First-principles data

## bare Ru(0001) surface, reaction [S]* + Hf(NMe2)4 → NMe2* + [S]Hf(NMe2)3* (Hf(NMe2)4 = tetrakis(dimethylamido)hafnium) at a full inhibitor layer of benzenethiol (bound by PhSH → C6H5* + S* + ½ H2; 1.9 per nm²), lateral cell area 1.57 nm², under 10 Pa of gas
transition-state theory on optB88-vdW//r2SCAN+rVV10 results
remark: not checked against measurements; from a constrained structure, not a true saddle; with estimated vibrations
log10 of the first-order rate constant for reaction of the adsorbed species, in s⁻¹, at 250 °C: -3.6

## InP, Ba-on-In substitution
r2SCAN+rVV10 results
Bader charge on Ba for defect charge state q = +1: 1.36 e
Bader charge on Ba for defect charge state q = 0: 1.31 e
Bader charge on Ba for defect charge state q = -1: 1.30 e

## electron-attachment-induced cleavage of vapor-phase CFBr2 into neutral CFBr and the atomic bromine anion
ωB97M-V//ωB97X-D3(BJ) results
remark: not checked against measurements
thermochemical onset at 0 K: -1.43 eV

## amorphous In-Ga-Zn-O (In:Ga:Zn = 1:1:4), O atom (bonded to 2 Ga and 1 Zn; 2.90 Å from the defect) at an O vacancy holding one H (charge -1; as H on metal; the missing O was bonded to 1 In and 3 Zn; nearest metals Zn at 1.6 Å, Zn at 1.8 Å, In at 2.0 Å, Zn at 2.1 Å and Zn at 3.5 Å)
r2SCAN results
remark: not checked against measurements; a learned potential made the glass; it may ionize in a larger cell; metals trap two of the electrons, and in HSE06 such forms are almost never as stable as charge +1; without the cell's charged background, about 0.2 eV higher per unit of positive charge; with the core hole its sign may differ
initial-state O 1s core-level shift (CLS) from the mean O binding energy in the defect-free film: 0.06 eV
initial-state ΔBE(O 1s) vs. the same atom without the defect: -0.04 eV